Calculated properties

Compound, Symmetry, System, Functional, Remark, Result
gaseous GeCpMe3, -, name: (cyclopentadienyl)trimethylgermane, ωB97M-V//ωB97X-D3(BJ), -, C 2p share of the orbital emptied by vertical ionization 99 %; root-mean-square radius of the orbital emptied by vertical ionization 1.7 Å
"InGaZnO₄ (amorphous, low density, 5.24 g/cm³)", -, "O atom (neighbours Ga at 1.83 Å (which has 4 O), Zn at 2.02 Å (4 O), In at 2.08 Å (5 O); 2.63 Å from the defect) at interstitial H (charge -1; as H on metal; nearest metals Ga at 1.5 Å, Ga at 2.8 Å, Zn at 3.0 Å, Ga at 3.1 Å and Zn at 3.7 Å)", r2SCAN, "not checked against measurements; a learned potential made the glass; usually not the lowest form at this charge; without the cell's charged background, about 0.2 eV higher per unit of positive charge; with the core hole its sign may differ", initial-state O 1s binding-energy shift (relative to its element's mean in the defect-free film) -0.48 eV; initial-state O 1s binding-energy shift (relative to the same atom without the defect) -0.80 eV
NiO adsorbed on Ni(111), -, -, detailed balance with unit sticking on r2SCAN+rVV10//rev-vdW-DF2, the same calculation in rev-vdW-DF2 missed its lab check on binding energies, log10 of the desorption rate constant in s⁻¹ (200 °C) -31.4; log10 of the desorption rate constant in s⁻¹ (300 °C) -23.0; log10 of the desorption rate constant in s⁻¹ (400 °C) -17.1
Si₄O₅N₂ (amorphous), -, "reaction Si-O + NH3 → Si-NH2 + H-O of one molecule with one Si-O bond, for cleavage of one 1.67 Å bond chosen for its low transition- and final-state energies, with attack on Si bound to 3 O and 1 N, the leaving O bridging 2 Si at 91°", rev-vdW-DF2 on r2SCAN+rVV10 geometries, "barely checked against measurements; a learned potential made the glass; probably about 0.2 eV too low, to judge by coupled cluster on molecules; the highest of 2 saddles", transition-state energy (relative to the free gas and the empty glass) 0.47 eV
gas-phase reaction TaBr⁻ → Ta⁻ + Br, -, -, ωB97M-V//ωB97X-D3(BJ), "not checked against measurements; includes a large, rough spin-orbit shift; an atom's spin-orbit lowering may be too small", dissociation energy at 0 K 4.99 eV
decomposition of surface-bound CH₃N(CH)NH to surface-bound CH₃N(CH)N and hydrogen adatom on Pt(111), -, -, rev-vdW-DF2, this method missed its lab check, activation barrier from the adsorbed reactant 0.89 eV
4H-silicon carbide, -, "point defect Rh_Si, Si(h) site, total magnetization 2 μ_B (q = -1) and 3 μ_B (q = -2)", r2SCAN, -, mass-weighted displacement ΔQ between the charge states (-1/-2) 0.59 amu^½ Å; largest displacement of an atom between the charge states (-1/-2) 0.07 Å
an isolated pair of neutral Li and Ta atoms, -, lowest electronic state found, scalar-relativistic r2SCAN, -, highest occupied orbital energy (1.5 Å apart) -4.44 eV; highest occupied orbital energy (1.6 Å apart) -3.87 eV; highest occupied orbital energy (1.8 Å apart) -3.84 eV; highest occupied orbital energy (2 Å apart) -3.68 eV; highest occupied orbital energy (2.2 Å apart) -3.48 eV
Si₂H₆ on an a-Al₂O₃ slab with a surface density of 7.2 F per nm², -, "non-dissociative adsorption, θ = 0.90 nm⁻²", RPBE-D3//r2SCAN+rVV10, "not checked against measurements; one small patch, and a learned potential made the glass; the surface is metastable, as it has a lower form", adsorption energy (negative if bound) -0.56 eV
hexagonal VSi₂ (vanadium disilicide), "P6₂22, no. 180", "freestanding 0.21 nm thick membrane with (0001) surface orientation, made, 1-atomic-layer slab", RPBE on rescaled r2SCAN geometries, this method missed its lab check on elements' work functions, work function 4.58 eV
clean (0001) surface of ruthenium in comparison with amorphous SiO₂ bearing 4.1 OH per square nanometer, -, "initial uptake of RuO4 after the inhibitor butylamine (100 Pa; a full layer wherever it stays), precursor pressure at the surface 10 Pa", transition-state theory on optB88-vdW//r2SCAN+rVV10 (no better than guessing on published processes), "r2SCAN+rVV10 missed its lab check on sticking probabilities; first steps on ideal surfaces, not a film's selectivity; one patch of a glass that a learned potential made; the limits are for a further step that takes 1 s or no time; the slab has a lower form; this approach missed its lab check on selectivity; uptake on Ru(0001) may be too high", lower limit of log10 of the uptake rate on Ru(0001) over that on SiO2 (150 °C) 10.1; lower limit of log10 of the uptake rate on Ru(0001) over that on SiO2 (250 °C) 9.0; lower limit of log10 of the uptake rate on Ru(0001) over that on SiO2 (350 °C) 8.2; upper limit of log10 of the uptake rate on Ru(0001) over that on SiO2 (150 °C) 22.2; upper limit of log10 of the uptake rate on Ru(0001) over that on SiO2 (250 °C) 21.1; upper limit of log10 of the uptake rate on Ru(0001) over that on SiO2 (350 °C) 20.3
the reaction CH* → C* + H* on Al/Sc-terminated Al3Sc(111) precovered with 13.8 Al per nm², -, 1.16 nm² cell, rev-vdW-DF2, -, C-H distance in the transition state (breaking bond) 1.70 Å; magnitude of the transition state's imaginary frequency (rigid slab) 1137 cm-1; net Bader charge on the adsorbate in the transition state -2.83 e; zero-point correction to the forward barrier -0.17 eV
a-HfO₂ with 6.7 F/nm², -, "reaction BuSH → SBu* + H* (by S-H scission; BuSH = butanethiol), 1.19 nm² supercell", r2SCAN+rVV10, one patch of a glass that a learned potential made; the slab has a lower form, H-O distance at the transition state (a bond that the reaction forms) 1.20 Å; S-Hf distance at the transition state (a bond that the reaction forms) 2.69 Å; S-H distance at the transition state (a bond that the reaction breaks) 1.65 Å; lower bound on the transition state's imaginary frequency 649 cm-1
the reaction NO* → N* + O* on N/Ti-terminated TiN(100), -, -, RPBE//rev-vdW-DF2, not checked against measurements, reaction energy (each species adsorbed separately) -1.21 eV
"amorphous multicomponent oxide with In, Ga and Zn cations in a mole ratio of 2:1:1", -, "In atom (neighbours O at 2.10, 2.11, 2.16, 2.24, 2.24 and 2.42 Å; nearest metal Zn at 3.26 Å), defect-free quenched configuration #6", HSE06 ΔSCF on r2SCAN geometries, not checked against measurements; a learned potential made the glass, core-level In 3d binding-energy shift (relative to its element's mean in the defect-free film) -0.38 eV
the aqueous reaction H2O + SiH2(OH)(OSiH3) → SiH2(OH)2 + SiH3(OH), -, "undissociated molecules at 1 mol/L in pure water, no explicit solvent", PBE0-D3(BJ)/SMD//B3LYP-D4, checked against only a few measurements, Gibbs energy of reaction at 25 °C 5.5 kJ/mol
an NbOI2-type monolayer of NbOI2, -, "at -4% biaxial strain, relaxed from a polar start", PBEsol, not checked against measurements; it has no polar well, calculated band gap 0.4 eV
the aqueous cleavage of the Si-Si bond of Si(OH)3-SiH3 (a cluster model of silicon) by NH2O⁻, -, "3 further explicit waters, etchant at 1 mol/L, associative path", DLPNO-CCSD(T)/CBS//B3LYP-D4 plus ωB97M-V/SMD solvation, this method missed its lab check, Gibbs energy of the product complex relative to the separated reactants (25 °C) -117.9 kJ/mol
ferroelectric lithium niobate, -, "point defect Ni_Li, μ_i = μ_i(pure element) for every species", rev-vdW-DF2 with HSE06 band edges, not checked against measurements, formation energy with Fermi level in mid gap 2.54 eV; most stable charge with Fermi level in mid gap 1 e
the gas-phase dissociative electron attachment e⁻ + TiF(NMe2) → Ti(NMe2) + F⁻, -, -, r2SCAN-D4//ωB97X-D3(BJ), not checked against measurements; a ground state's spin is unsure, thermochemical threshold energy at 0 K 3.29 eV
HBr adsorbed on the β-Si₃N₄(0001) surface bearing 6.0 F and 6.0 NH groups per nm², -, "non-dissociative adsorption, θ = 0.67 nm⁻²", RPBE-D3//r2SCAN+rVV10, not checked against measurements, adsorption energy (negative if bound) -0.23 eV
dissociation of [Ga(C₆H₄O₂)(H₂O)₄]⁺ into [Ga(C₆H₄O₂)(OH)(H₂O)₃] and H⁺ in aqueous solution, -, "ligand, in any protonation state: catecholate", ωB97M-V/SMD//B3LYP-D4 with 12 explicit outer waters, this method missed its lab check; the method's mean absolute error on like measurements is 1.6 log units, pKa at 25 °C 5.4; standard Gibbs energy of reaction at 25 °C 30.5 kJ/mol
reaction AlH(CH3CH(CH3)O)* → Al(CH3CH(CH3)O)* + H* on Al-terminated Al3Ti(110), -, -, harmonic transition-state theory on r2SCAN+rVV10//rev-vdW-DF2, the same calculation in rev-vdW-DF2 missed its lab check on barriers, "log10 of the forward rate constant in s⁻¹ (200 °C) 4.6; log10 of the forward rate constant in s⁻¹ (300 °C) 6.2; log10 of the forward rate constant in s⁻¹ (400 °C) 7.3; log10 of the backward rate constant in s⁻¹ (300 °C, per site at unit coverages) 10.4"
one added water molecule (whole or as two hydroxyls) in amorphous In-Zn oxide (In:Zn = 1:2), -, "at a site beside a void where it rests at charge 0 as two hydroxyls, with O bonded to Zn at 1.99 Å, Zn at 2.14 Å, In at 2.27 Å, and O bonded to Zn at 2.09 Å, In at 2.17 Å", HSE06, "a learned potential made the glass; not checked against measurements, and a related check on crystals missed; one site in one model; includes a lasting rearrangement of the glass", energy as two hydroxyls less that as the whole molecule -1.15 eV
H-covered Si(001)-2×1, -, "reaction SnCl2(g) + H* → SnHCl2* (insertion in a surface bond) at a surface Si atom, 2.36 nm² cell", HSE06-D3(BJ)//r2SCAN+rVV10, "its k-points omit Γ, so the gap may be too wide", "calculated gap of the thin slab with its surface states (before the step) 2.41 eV; highest occupied level of the slab (before the step, relative to vacuum) -5.62 eV; lowest unoccupied level of the slab (before the step, relative to vacuum) -3.21 eV; calculated gap of the thin slab with its surface states (at the transition state) 1.79 eV; calculated gap of the thin slab with its surface states (with the products adsorbed) 2.41 eV"
amorphous SiO₂ with a surface OH density of 4.1 nm⁻², -, "etch step (*O)3Si(OH) + HCOOH(g) → (*O)2Si(OCHO)(OH) + *OH (HCOOH breaking the Si-O back bond), Si site with initial Si-O bond lengths of 1.59, 1.62, 1.64 and 1.65 Å, cleavage of the 1.62 Å bond, 1.45 nm² surface cell", RPBE//r2SCAN+rVV10, "not checked against measurements; one patch of a glass that a learned potential made; one site of one small amorphous model; the surface is metastable, as it has a lower form", "adsorption energy before reaction (negative if bound) -0.30 eV; reaction energy (from the separated reactants to the product) 1.15 eV; reaction energy (from the separated reactants to the product, at the best site found) -0.32 eV"
cubic AlAs (aluminum arsenide), "F-43m, no. 216", "(111) intrinsic stacking fault, in-plane biaxial strain of +2% (positive = tensile), periodic array with 46 Å spacing", r2SCAN, not checked against measurements; a shift away from the gap comes only from the repetition, calculated band gap narrowing -0.028 eV; valence band edge relative to the perfect crystal's -0.002 eV; conduction band edge relative to the perfect crystal's 0.026 eV
atomic H adsorbed on Si-terminated C49-TiSi2(021) (axes a < c < b), -, -, rev-vdW-DF2, -, net Bader charge on the adsorbate -0.62 e; work function change on adsorption (one adsorbate per 1.36 nm²) -0.07 eV; highest harmonic wavenumber of the adsorbate 1723 cm-1
(CH₃)₃CNH₂* dissociation to (CH₃)₃CNH* and H* on the Mo/N termination of β-Mo₂N(001), -, -, rev-vdW-DF2, this method missed its lab check, activation barrier from the adsorbed reactant 1.03 eV; energy of the transition state relative to the gas-phase reactant -0.57 eV
"NH on θ = 0.25 ML O (hcp hollows, 2×2) on Ru(0001)", -, "non-dissociative adsorption, θ = 0.99 nm⁻²", r2SCAN+rVV10, not checked against measurements, adsorption energy (negative if bound) -4.72 eV
reaction SiHI3* → SiHI2* + I* on Si-terminated ZrSi2(021) (axes c < a < b), -, -, optB88-vdW//rev-vdW-DF2, "the same calculation in rev-vdW-DF2 missed its lab check; no saddle, as the path falls straight to the products", energy of the proposed path's top above the adsorbed reactant 0.08 eV; energy of the proposed path's top relative to the gas-phase reactant -0.76 eV
bare tungsten(110), -, "reaction HfCpCl3 → Hf(C5H5)Cl2* + Cl* (HfCpCl3 = trichloro(cyclopentadienyl)hafnium), 1.13 nm² supercell", optB88-vdW//r2SCAN+rVV10, not checked against measurements, reaction energy (from the separated reactants to the adsorbed products) -2.82 eV